First-principles data

Formula	Symmetry	Functional	Average volume per atom [Å³/atom]
N2 Ti1 Zr1	P6̄m2	PBEsol	10.6